Calculated properties

Formula & Space group & System & Functional & Remark & Result \\
\hline
LaY3Zn3Ga & R-3m & R-3m order with 25% unlike pairs & DFT (PBEsol) & - & atomic volume 23 Å³/atom \\
In4Bi3PS4 & Cm & - & mBEEF & doubtful: it includes the strain energy of another functional's geometry & ΔHf -0.3 eV per atom \\
orthorhombic TlVF8 & Amm2 & +2% uniaxial strain parallel to [001] & BEEF-vdW & - & conduction-band effective mass 0.56 mₑ \\
cubic BaSb & Fm-3m & - & PET-MAD-S 1.6 (machine-learned potential) & - & ΔE (vs. P-62m phase) 311.1 meV per atom \\
tetragonal LaAgO & P4/nmm & - & WC & - & ΔHf -2.0 eV per atom \\
monoclinic PtS2O8 & C2/m & - & DD-PBE0 & - & calculated minimum direct energy gap 4.637 eV; median of the energy distribution of optical transitions 11.59 eV \\
tetragonal CrPd4Au3 & I4/mmm & magnetic moments reversed on every other (001) plane & DFT (PBEsol) & - & net spin moment 0.0 μB/atom \\
trigonal Ca2ZnO3 & P-3m1 & lattice parameters set to Ca2CdO3 values & HSE06 hybrid DFT & - & calculated minimum direct energy gap 4.090 eV \\
rhombohedral MoCo5Al2 & R-3m & - & HISS & doubtful: the run may have ended in a false, metastable or unconverged electronic or spin state & net spin moment 0.6 μB/atom \\
monoclinic Ca2Si3O8 & C2/m & under biaxial strain of +0.5% in the (001) plane & DFT (PBEsol) & - & calculated minimum direct energy gap 4.730 eV \\
tetragonal Ca2SnSiP4 & I-4 & lattice parameters set to Cd2SnSiP4 values & SOGGA11 & doubtful & harmonic average of the effective mass of holes over crystal directions 1.091 mₑ \\
monoclinic AmCl2 & P2_1/c & - & r2SCAN meta-GGA & doubtful & harmonic average of the effective mass of holes over crystal directions 4.681 mₑ \\
C12H12F4CuN2 & P-1 & - & r²SCAN+D3(BJ)-ATM & doubtful & conduction-band effective mass 1.72 mₑ \\
rhombohedral NiCo4Ge2 & R-3m & - & HISS & - & density of electronic states g(E) within roughly 0.2 eV on either side of the Fermi level 0.290 states/eV per atom; spin polarization near the Fermi level -19.87 %; largest atomic spin magnetic moment 1.843 Bohr magnetons \\
hexagonal ZrNi6Zn & P-6m2 & - & SevenNet-l3i5 (machine-learned potential) & - & incompressibility 185 GPa \\
rhombohedral Ga4SbBi3 & R3m & - & r2SCAN meta-GGA & - & atomic volume 31 Å³/atom \\